Computed values

Q: What does r²SCAN+rVV10 give for a surface O atom (bonded to 3 Hf, and to Cl of the adsorbate; 2.5 Å below the adsorbate-free surface's top heavy atom) beside intact adsorbed ClF3 on non-crystalline HfO<sub>2</sub> carrying 6.7 OH per nm² of surface (coverage 0.84 per nm²) (remark: one small patch, and a learned potential made the glass; at best metastable, as a reacted form is lower)?
A: The shortest bond length O-Hf is 2.23 Å, the longest bond length O-Hf is 2.37 Å and the bond length O-Cl (to the adsorbate) is 1.95 Å.